Task: estimate the ωB97X-D3(BJ) result for gaseous MoF6.
Answer: permanent dipole moment 0.00 D

Q: What does r²SCAN+rVV10//rev-vdW-DF2 give for SiHBr3 adsorbed on C49 TiSi2(021) with Si termination (a < c < b setting) (remark: the same calculation in rev-vdW-DF2 missed its lab check on binding energies)?
A: The G_ads (harmonic), 10 Pa, 200 °C is 0.86 eV, the G_ads (harmonic), 10 Pa, 300 °C is 1.11 eV and the G_ads (harmonic), 10 Pa, 400 °C is 1.37 eV.

Task: estimate the ωB97M-V//ωB97X-D3(BJ) result for gaseous AuBr3 (name: gold tribromide) (remark: spin-contaminated).
Answer: Br 4p character of the vertically ionized orbital 94 %, Au 5d character of the vertically ionized orbital 6 % and r_rms of the orbital vacated on vertical ionisation 2.6 Å

Q: What does HSE06 give for cesium ad-atom on a single freestanding sheet of 2H-phase WS2 (remark: depends on the cell's size; not checked against measurements)?
A: The binding energy of the free neutral atom to the sheet (positive if bound) is 1.41 eV.